Simulation summary

crystal	space group	system	theory	remark	surface energy per unit area [J m⁻²]
In3Ga4Ge2	P-62m	(10-10) surface, 6.3 Å film	SevenNet-l3i5 (machine-learned potential)	-	0.32
rhombohedral Cu3Al2	R-3m	(10-11) surface, 7.0-Å-thick slab	AM05	-	1.66
Co4NiIn5	P4/mmm	(110) surface, 6.5 Å film	DFT-HSE06	doubtful: it includes the strain energy of another functional's geometry	0.46
tetragonal Hf4IrAu	P4/mmm	(110) surface, 6.8-Å-thick slab	r2SCAN+D3(BJ)	doubtful: it includes the strain energy of another functional's geometry	2.29
tetragonal Hf3Au5	P4/mmm	(110) surface, 4.9-Å-thick slab	MACE-MPA-0 (machine-learned potential)	-	1.05
orthorhombic Sc3P	Pnma	(010) surface, 4.1-Å-thick slab	PET-OMat-S (machine-learned potential)	-	1.31
tetragonal SrCuGe	I4_1md	(110) surface, 6.1-Å-thick slab	vdW-DF3-opt1	doubtful: it includes the strain energy of another functional's geometry	0.96
monoclinic V3Mo8	C2/m	(100) surface, 9.4-Å-thick slab	DFT-r2SCAN	-	3.28